Calculated properties

Task: estimate the r²SCAN+rVV10 with HSE06 band edges result for MoSeTe on WTeSe (remark: this method failed a lab check: barrier for holes).
Answer: hole barrier from the lower sheet into the upper -0.349 eV

Q: What does r²SCAN+rVV10 with HSE06 band edges give for the 2D heterostructure WSeTe/WSSe (remark: this method failed a lab check: barrier for holes)?
A: The hole barrier from the lower sheet into the upper is -0.549 eV.

Q: What does r²SCAN+rVV10 with HSE06 band edges give for WSe2 on ZrSe3 (remark: this method failed a lab check: barrier for holes)?
A: The hole barrier from the lower sheet into the upper is -0.534 eV.

Task: estimate the r²SCAN+rVV10 with HSE06 band edges result for TeO2 on GaS (remark: this method failed a lab check: barrier for holes).
Answer: hole barrier from the lower sheet into the upper -0.220 eV